{"formula": "anatase (TiO2)", "case": "Ge(Ti) defect, charge state 0", "xc": "r²SCAN", "6-atom average of the O net atomic charge (Bader) at 1.9 Å from the defect center [e]": -1.21, "2-atom average of the Ti net atomic charge (Bader) at 3.0 Å from the defect center [e]": 2.34, "2-atom average of the Ti net atomic charge (Bader) at 3.1 Å from the defect center [e]": 2.34, "4-atom average of the Ti net atomic charge (Bader) at 3.7 Å from the defect center [e]": 2.34, "net atomic charge from Bader analysis for one O atom 3.9 Å from the center of the defect [e]": -1.17, "4-atom average of the O net atomic charge (Bader) at 4.2 Å from the defect center [e]": -1.17}
{"formula": "Al3Hf", "sg": "I4/mmm", "case": "N(i) defect, D0₂₂ phase", "xc": "r²SCAN + defect scattering theory", "remark": "not checked against measurements", "direction-averaged residual resistivity per atomic percent in the dilute limit [μΩ cm per at.%]": 10.1, "Δρ_0,a/c in the dilute limit [μΩ cm per at.%]": 8.97, "Δρ_0,c per at.% in the dilute limit [μΩ cm per at.%]": 12.3}
{"formula": "SiH2(NEt2)2 adsorbed on Si0.5Ge0.5(100)-(2×1), with one H on each dimer atom", "case": "0.41 intact molecules per nm²", "xc": "HSE06-D3//r²SCAN+rVV10", "remark": "not checked against measurements; one random arrangement of the alloy", "E_slab+ads − E_slab − E_ads,free [eV]": -0.79}
{"formula": "Cu", "sg": "Fm-3m", "case": "Cu-site Ni at the (111) ESF", "xc": "r²SCAN", "remark": "not checked against measurements", "ΔE_seg (site adjacent to the fault plane, nearest position, negative = segregation favored) [eV]": 0.015, "E_seg at the most stable site near the fault, negative for binding [eV]": 0.007}
{"formula": "Ir", "sg": "Fm-3m", "case": "(111) face, surface relaxed with 1×1 periodicity, 15.5 Å slab terminated at a 2.22 Å interplanar gap, Ir lying 2.16 Å inward of the highest surface atom", "xc": "r²SCAN", "outward displacement from the ideal bulk position [Å]": 0.00, "displacement parallel to the surface from the ideal bulk site [Å]": 0.00, "Bader charge [e]": 0.08, "closest Ir–Ir separation [Å]": 2.673}
{"formula": "amorphous In-Ga oxide (In:Ga = 3:1)", "case": "In atom (bonded to 5 O; to 6 O without the defect; 2.56 Å from the defect) at interstitial H (charge -1; as a hydroxyl; nearest metals In at 2.6 Å, In at 2.6 Å, In at 2.6 Å, In at 2.8 Å and In at 3.1 Å)", "xc": "LAK on r²SCAN geometries", "remark": "such values missed their lab check, which had only other elements; a learned potential made the glass; it may ionize in a larger cell; metals trap two of the electrons, and in HSE06 such forms are almost never as stable as charge +1; includes a lasting rearrangement of the glass", "C_Q(¹¹⁵In) [MHz]": -217}
{"formula": "amorphous InGaZnO4 of low density (5.24 g/cm³)", "case": "O atom (bonded to 1 In, 1 Ga and 1 Zn; 2.99 Å from the defect) at an O vacancy (charge +2; the missing O was bonded to 2 In, 1 Ga and 1 Zn; nearest metals Zn at 1.9 Å, Ga at 2.0 Å, In at 2.3 Å, In at 3.1 Å and In at 3.6 Å)", "xc": "LAK on r²SCAN geometries", "remark": "such values missed their lab check; a learned potential made the glass; includes a lasting rearrangement of the glass", "¹⁷O quadrupole coupling C_Q (eQV_zz/h) [MHz]": 4.88}
{"formula": "CF4 on Si(100)-(2×1) where every dimer carries one OH on one atom and one H on the other, the OH always on the same side of the row", "case": "0.85 intact molecules per nm²", "xc": "HSE06-D3//r²SCAN+rVV10", "remark": "not checked against measurements", "E_slab+ads − E_slab − E_ads,free [eV]": -0.14}